Calculated properties

PET-OMat-S (machine-learned potential) predicts that tetragonal CoAuSn4 (P4/mmm, #123) has a VRH shear modulus G of 18.41 GPa, a Hill-averaged Young's modulus of 50.67 GPa, an elastic constant C11 of 93.66 GPa, an elastic constant C12 of 63.98 GPa, an elastic constant C13 of 48.94 GPa and an elastic constant C33 of 102.7 GPa.
MACE-MPA-0 (machine-learned potential) gives Ti2CrCo (Fm-3m) a VRH shear modulus G of 69.86 GPa, a Hill-averaged Young's modulus of 184.1 GPa, an elastic constant C11 of 297.2 GPa, an elastic constant C12 of 104.0 GPa, an elastic constant C44 of 56.12 GPa and an isotropic Poisson ratio (VRH) of 0.318.
PET-OMAD-S (machine-learned potential) gives tetragonal Ta3Pt4 (I4/mmm, #139) a VRH shear modulus G of 72.31 GPa, a Hill-averaged Young's modulus of 197.6 GPa, an elastic constant C11 of 298.8 GPa, an elastic constant C12 of 278.3 GPa, an elastic constant C13 of 164.0 GPa and an elastic constant C33 of 403.7 GPa.
PET-OMat-S (machine-learned potential) gives PtAuPdCu3 (I4/mmm) a VRH shear modulus G of 44.52 GPa, a Hill-averaged Young's modulus of 122.3 GPa, a maximum phonon frequency at Γ (simulation cell) of 217.8 cm^-1, a mixing energy relative to Pt2PdCu3 and Au2PdCu3 in the P4/mmm structure of -9.397 meV atom⁻¹, an isotropic Poisson ratio (VRH) of 0.373 and a longitudinal sound velocity vl (polycrystalline) of 4.032 km s⁻¹.
MACE-MPA-0 (machine-learned potential) gives rhombohedral TaMoN (R3m, #160) a VRH shear modulus G of 50.98 GPa, a Hill-averaged Young's modulus of 143.2 GPa, an elastic constant C11 of 344.8 GPa, an elastic constant C12 of 197.3 GPa, an elastic constant C13 of 200.4 GPa and an elastic constant C33 of 368.7 GPa.
r2SCAN+D3(BJ) predicts that gamma′-gallium selenide (R-3m, #166) has a VRH shear modulus G of 19.59 GPa, a Hill-averaged Young's modulus of 48.64 GPa, an elastic constant C11 of 99.65 GPa, an elastic constant C12 of 27.09 GPa, an elastic constant C13 of 9.60 GPa and an elastic constant C33 of 34.22 GPa.
PET-MAD-S 1.6 (machine-learned potential) gives orthorhombic AgCuGa2Se4 (Amm2, #38) a VRH shear modulus G of 21.58 GPa, a Hill-averaged Young's modulus of 57.80 GPa, a maximum phonon frequency at Γ (simulation cell) of 254.2 cm^-1, an isotropic Poisson ratio (VRH) of 0.339, a longitudinal sound velocity vl (polycrystalline) of 3.988 km s⁻¹ and a polycrystalline shear wave velocity of 1.968 km s⁻¹.
MACE-MPA-0 (machine-learned potential) predicts that cubic ordered Ta0.25Nb0.75Rh3 (Im-3m, #229) has a VRH shear modulus G of 140.8 GPa, a Hill-averaged Young's modulus of 360.0 GPa, a maximum phonon frequency at Γ (simulation cell) of 222.6 cm^-1, a mixing energy relative to TaRh3 and NbRh3 in the Pm-3m structure of -1.948 meV atom⁻¹, an isotropic Poisson ratio (VRH) of 0.279 and a longitudinal sound velocity vl (polycrystalline) of 6.242 km s⁻¹.
PET-MAD-S 1.6 (machine-learned potential) gives rhombohedral Y4PtZn2Al (R-3m, #166) a VRH shear modulus G of 33.37 GPa, a Hill-averaged Young's modulus of 86.38 GPa, an elastic constant C11 of 115.0 GPa, an elastic constant C12 of 51.34 GPa, an elastic constant C13 of 42.42 GPa and an elastic constant C33 of 127.8 GPa.
SevenNet-l3i5 (machine-learned potential) gives orthorhombic Cd2HgS2Se (Cmc2_1, #36) a VRH shear modulus G of 14.24 GPa, a Hill-averaged Young's modulus of 39.00 GPa, an isotropic Poisson ratio (VRH) of 0.369, a longitudinal sound velocity vl (polycrystalline) of 3.475 km s⁻¹, a polycrystalline shear wave velocity of 1.584 km s⁻¹ and a Debye characteristic temperature from elastic data of 175.7 K.
PBEsol gives monoclinic ZnCdHg4S2Se4 (Cm, #8) a VRH shear modulus G of 16.23 GPa, a Hill-averaged Young's modulus of 44.41 GPa, a maximum phonon frequency at Γ (simulation cell) of 293.5 cm^-1, a mixing energy relative to CdHg2SSe2 and ZnHg2SSe2 in the Cmc21 structure of 2.362 meV atom⁻¹, an isotropic Poisson ratio (VRH) of 0.368 and a longitudinal sound velocity vl (polycrystalline) of 3.303 km s⁻¹.
MACE-MPA-0+D3(BJ) (machine-learned potential) gives monoclinic ScBiSb2Se6 (Cm, #8) a VRH shear modulus G of 18.28 GPa, a Hill-averaged Young's modulus of 46.72 GPa and an isotropic Poisson ratio (VRH) of 0.278.
MACE-MPA-0 (machine-learned potential) gives tetragonal HfZrN2O (I4mm, #107) a VRH shear modulus G of 30.47 GPa, a Hill-averaged Young's modulus of 84.69 GPa, an elastic constant C11 of 147.8 GPa, an elastic constant C12 of 125.6 GPa, an elastic constant C13 of 101.2 GPa and an elastic constant C33 of 202.5 GPa.
SevenNet-0 (machine-learned potential) predicts that monoclinic Ba2Ca2Cd2AsPBi2 (Cm, #8) has a VRH shear modulus G of 7.17 GPa, a Hill-averaged Young's modulus of 19.76 GPa, a maximum phonon frequency at Γ (simulation cell) of 189.4 cm^-1, a mixing energy relative to BaCaCdAsBi and BaCaCdPBi in the Cmc21 structure of 1.455 meV atom⁻¹, an isotropic Poisson ratio (VRH) of 0.378 and a longitudinal sound velocity vl (polycrystalline) of 2.524 km s⁻¹.
PET-MAD-S 1.6 (machine-learned potential) predicts that rhombohedral Cd4ZnSSe4 (R3m, #160) has a VRH shear modulus G of 17.38 GPa, a Hill-averaged Young's modulus of 46.93 GPa, an elastic constant C11 of 78.38 GPa, an elastic constant C12 of 39.37 GPa, an elastic constant C13 of 36.04 GPa and an elastic constant C33 of 91.38 GPa.
PET-OMAD-S+D3(BJ) (machine-learned potential) gives orthorhombic GaAlSe3 (Cmc2_1, #36) a VRH shear modulus G of 20.45 GPa, a Hill-averaged Young's modulus of 53.45 GPa, a maximum phonon frequency at Γ (simulation cell) of 407.6 cm^-1 and an isotropic Poisson ratio (VRH) of 0.307.
PBEsol gives hexagonal In3BN4 (P6_3mc, #186) a VRH shear modulus G of 77.81 GPa, a Hill-averaged Young's modulus of 202.6 GPa, an elastic constant C11 of 266.7 GPa, an elastic constant C12 of 127.9 GPa and an elastic constant C13 of 101.0 GPa.
r²SCAN predicts that cubic Zr3SnO8 (P-43m, #215) has a VRH shear modulus G of 51.07 GPa, a Hill-averaged Young's modulus of 142.6 GPa, an elastic constant C11 of 369.3 GPa, an elastic constant C12 of 157.5 GPa, an elastic constant C44 of 29.85 GPa and an isotropic Poisson ratio (VRH) of 0.396.
MACE-MPA-0 (machine-learned potential) predicts that tetragonal MgCdZn2O4 (I-4m2, #119) has a VRH shear modulus G of 60.06 GPa, a Hill-averaged Young's modulus of 158.8 GPa, an elastic constant C11 of 202.3 GPa, an elastic constant C12 of 106.5 GPa, an elastic constant C13 of 122.7 GPa and an elastic constant C33 of 233.6 GPa.
PET-MAD-S 1.6 (machine-learned potential) predicts that orthorhombic Zr3Sc3Sn2 (Fmmm, #69) has a VRH shear modulus G of 35.67 GPa, a Hill-averaged Young's modulus of 92.58 GPa, a maximum phonon frequency at Γ (simulation cell) of 246.1 cm^-1, a mixing energy relative to Sc3Sn and Zr3Sn in the Pm-3m structure of 23.54 meV atom⁻¹, an isotropic Poisson ratio (VRH) of 0.298 and a longitudinal sound velocity vl (polycrystalline) of 4.540 km s⁻¹.
EAM (force field) predicts that trigonal Pd7Ag2 (P-31m, #162) has a VRH shear modulus G of 43.07 GPa, a Hill-averaged Young's modulus of 119.2 GPa, an elastic constant C11 of 245.1 GPa, an elastic constant C12 of 143.4 GPa, an elastic constant C13 of 127.4 GPa and an elastic constant C33 of 249.1 GPa.
MACE-MPA-0 (machine-learned potential) predicts that orthorhombic Ir2Ni12CuAg (Cmmm, #65) has a VRH shear modulus G of 85.92 GPa, a Hill-averaged Young's modulus of 226.3 GPa, a maximum phonon frequency at Γ (simulation cell) of 265.8 cm^-1, a mixing energy relative to IrNi6Cu and IrNi6Ag in the Fmmm structure of 3.772 meV atom⁻¹, an isotropic Poisson ratio (VRH) of 0.317 and a longitudinal sound velocity vl (polycrystalline) of 5.409 km s⁻¹.
SevenNet-l3i5 (machine-learned potential) predicts that monoclinic NaRuBi2O6 (P2_1/c, #14) (remark: not the ground state) has a VRH shear modulus G of 31.14 GPa, a Hill-averaged Young's modulus of 78.82 GPa, an isotropic Poisson ratio (VRH) of 0.266, a longitudinal sound velocity vl (polycrystalline) of 3.602 km s⁻¹, a polycrystalline shear wave velocity of 2.034 km s⁻¹ and a Debye characteristic temperature from elastic data of 279.0 K.
PBEsol predicts that tetragonal Zn2SnGeP4 (I-4, #82) has a VRH shear modulus G of 45.09 GPa, a Hill-averaged Young's modulus of 113.5 GPa, an elastic constant C11 of 118.6 GPa, an elastic constant C12 of 57.33 GPa, an elastic constant C13 of 58.21 GPa and an elastic constant C33 of 120.0 GPa.
PET-OMat-S (machine-learned potential) predicts that CaTi2In2Ga2 (Imm2) has a VRH shear modulus G of 37.71 GPa, a Hill-averaged Young's modulus of 95.43 GPa, a maximum phonon frequency at Γ (simulation cell) of 249.6 cm^-1, a mixing energy relative to CaTi2Ga4 and CaTi2In4 in the I4/mmm structure of 28.56 meV atom⁻¹, an isotropic Poisson ratio (VRH) of 0.266 and a longitudinal sound velocity vl (polycrystalline) of 4.479 km s⁻¹.
SevenNet-0 (machine-learned potential) gives monoclinic La2YLuO6 (P2_1/c, #14) a VRH shear modulus G of 58.08 GPa, a Hill-averaged Young's modulus of 152.3 GPa and an isotropic Poisson ratio (VRH) of 0.311.
PBEsol gives monoclinic In3GaSbAs3 (Pm, #6) a VRH shear modulus G of 20.59 GPa, a Hill-averaged Young's modulus of 49.45 GPa, a maximum phonon frequency at Γ (simulation cell) of 235.6 cm^-1, an isotropic Poisson ratio (VRH) of 0.201, a hardness (Vickers, empirical estimate) of 3.108 GPa and a longitudinal sound velocity vl (polycrystalline) of 3.102 km s⁻¹.
HSE06 predicts that tetragonal LaLuO2Te (I4mm, #107) has a VRH shear modulus G of 24.72 GPa, a Hill-averaged Young's modulus of 67.20 GPa, an elastic constant C11 of 177.6 GPa, an elastic constant C12 of 42.43 GPa, an elastic constant C13 of 40.18 GPa and an elastic constant C33 of 125.0 GPa.
MACE-MPA-0 (machine-learned potential) predicts that tetragonal SrAgCuGe2 (I-4m2, #119) has a VRH shear modulus G of 26.20 GPa, a Hill-averaged Young's modulus of 68.81 GPa, an elastic constant C11 of 105.4 GPa, an elastic constant C12 of 25.64 GPa, an elastic constant C13 of 50.29 GPa and an elastic constant C33 of 90.12 GPa.
MACE-MPA-0+D3(BJ) (machine-learned potential) gives monoclinic Al6P5Sb (C2, #5) a VRH shear modulus G of 41.96 GPa, a Hill-averaged Young's modulus of 109.7 GPa, an isotropic Poisson ratio (VRH) of 0.307, a hardness (Vickers, empirical estimate) of 6.336 GPa, a longitudinal sound velocity vl (polycrystalline) of 7.284 km s⁻¹ and a polycrystalline shear wave velocity of 3.842 km s⁻¹.
MACE-MPA-0 (machine-learned potential) predicts that orthorhombic MgHfPd2 (Cmmm, #65) has a VRH shear modulus G of 31.94 GPa, a Hill-averaged Young's modulus of 84.26 GPa, an elastic constant C11 of 107.5 GPa, an elastic constant C12 of 70.60 GPa, an elastic constant C13 of 65.53 GPa and an elastic constant C33 of 87.49 GPa.
SevenNet-0 (machine-learned potential) gives tetragonal SrMgPdSi2 (I-4m2, #119) a VRH shear modulus G of 25.78 GPa, a Hill-averaged Young's modulus of 69.07 GPa, an elastic constant C11 of 102.1 GPa, an elastic constant C12 of 48.49 GPa, an elastic constant C13 of 59.26 GPa and an elastic constant C33 of 111.6 GPa.